Computed values

* monoclinic ZrO₂ in P2₁/c, monoclinic, zinc substituting for zirconium (ZnZr), overall spin moment 2 μB when the defect charge is +2, 1 μB when it is +1: HSE06 (remark: the same atoms are lower as another defect; one charge is never the lowest (negative U); from an extrapolated curve; such values missed their lab check) relaxation energy (charge +2, from the geometry of charge +1) 1.18 eV, Huang Rhys factor (charge +2, from the geometry of charge +1) 36
* HfZrO₄ in Pc, monoclinic, zinc substituting for hafnium (ZnHf), overall spin moment 0 μB when the defect charge is 0, 1 μB when it is -1: r2SCAN (remark: one charge is never the lowest (negative U); from an extrapolated curve; such values missed their lab check) relaxation energy (charge 0, from the geometry of charge -1) 1.63 eV, relaxation energy (charge -1, from the geometry of charge 0) 4.05 eV
* hexagonal GeO₂, fluorine substituting for oxygen (FO), overall spin moment 0 μB when the defect charge is +1, 1 μB when it is 0: HISS (remark: one charge is never the lowest (negative U); from an extrapolated curve; such values missed their lab check) relaxation energy (charge 0, from the geometry of charge +1) 2.18 eV
* ferroelectric orthorhombic HfO₂, lanthanum substituting for hafnium (LaHf), overall spin moment 3 μB when the defect charge is +2, 2 μB when it is +1: HISS (remark: the same atoms are lower as another defect; the spin is unsure; such values missed their lab check) relaxation energy (charge +2, from the geometry of charge +1) 1.27 eV, Huang Rhys factor (charge +2, from the geometry of charge +1) 38, effective phonon energy (charge +2, along the +2/+1 configuration coordinate) 29 meV, relaxation energy (charge +1, from the geometry of charge +2) 1.48 eV, Huang Rhys factor (charge +1, from the geometry of charge +2) 43, effective phonon energy (charge +1, along the +2/+1 configuration coordinate) 30 meV
* 4H-SiC in P63mc, Mg on Si's site next to Ti on Si's site, on the quasi-cubic site of Si and the quasi-cubic site of Si, net spin 2 μB at charge 0 and 1 μB at charge -1: HSE06 (remark: the spin is unsure; such values missed their lab check) relaxation energy (charge 0, from the geometry of charge -1) 0.29 eV, Huang Rhys factor (charge 0, from the geometry of charge -1) 4.2, effective phonon energy (charge 0, along the 0/-1 configuration coordinate) 58 meV, relaxation energy (charge -1, from the geometry of charge 0) 0.31 eV, Huang Rhys factor (charge -1, from the geometry of charge 0) 4.2, effective phonon energy (charge -1, along the 0/-1 configuration coordinate) 64 meV
* zinc-blende GaAs in F-43m, Bi on Ga's site, net spin 1 μB at charge +1 and 0 μB at charge 0: DD-r2SCAN (remark: such values missed their lab check) relaxation energy (charge +1, from the geometry of charge 0) 0.10 eV, Huang Rhys factor (charge +1, from the geometry of charge 0) 4.9, effective phonon energy (charge +1, along the +1/0 configuration coordinate) 19 meV, relaxation energy (charge 0, from the geometry of charge +1) 0.10 eV, Huang Rhys factor (charge 0, from the geometry of charge +1) 4.9, effective phonon energy (charge 0, along the +1/0 configuration coordinate) 20 meV
* theta-Al₂O₃, nitrogen substituting for oxygen (NO), O site with Al coordination number 4 and average bond distance 1.93 Å, supercell moment 1 μB for charge 0, 0 μB for charge -1, metastable atomic arrangement for charge 0: HISS (remark: such values missed their lab check) relaxation energy (charge 0, from the geometry of charge -1) 1.68 eV, Huang Rhys factor (charge 0, from the geometry of charge -1) 28, effective phonon energy (charge 0, along the 0/-1 configuration coordinate) 54 meV, relaxation energy (charge -1, from the geometry of charge 0) 1.87 eV, Huang Rhys factor (charge -1, from the geometry of charge 0) 26, effective phonon energy (charge -1, along the 0/-1 configuration coordinate) 67 meV
* InGaZnO4 in P2/m, interstitial O next to interstitial O, with its cations ordered, net spin 1 μB at charge -1 and 0 μB at charge -2: HSE06 (remark: one charge is never the lowest (negative U); the pair isn't bound at some charges; such values missed their lab check) relaxation energy (charge -1, from the geometry of charge -2) 1.07 eV, Huang Rhys factor (charge -1, from the geometry of charge -2) 31, effective phonon energy (charge -1, along the -1/-2 configuration coordinate) 30 meV, relaxation energy (charge -2, from the geometry of charge -1) 1.30 eV, Huang Rhys factor (charge -2, from the geometry of charge -1) 35, effective phonon energy (charge -2, along the -1/-2 configuration coordinate) 33 meV